With HISS, we obtain for a BaIn2Te4(100) slab [I422, #97] (film thickness 4.2 Å) an electron affinity of 3.43 eV.

With MS-B86bl, we obtain for an I5Na4Tl(010) slab [Immm, #71] (film thickness 6.6 Å) an electron affinity of 1.77 eV.

Calculations on a Bi5Sb7(010) slab [Cm, #8] (film thickness 6.6 Å) with HSE06 yield an electron affinity of 4.28 eV.

With HSEsol, we obtain for the (001) surface of ThPo2Br2 [C2/m] (6.7 Å film) (remark: doubtful: this k-mesh is coarse for a metal) an electron affinity of 4.07 eV.

Calculations on the (001) surface of wolframite-type MgMoO4 [P2/c] (4.9 Å film) with r2SCAN yield an electron affinity of 3.89 eV.

Calculations on the (010) surface of Cs2AgVS4 [Fddd] (10.5 Å film) with LDA yield an electron affinity of 3.96 eV.

Calculations on a neutral O vacancy (site 1 of 3) in a sheet of As2O3 (20-atom cell) with BLYP yield an electron affinity of 2.25 eV.

Calculations on an ordered Sn0.5Ge0.5(0001) slab [P63/mmc, #194] (7.1 Å film with H-terminated surfaces) with r2SCAN yield an electron affinity of 4.34 eV.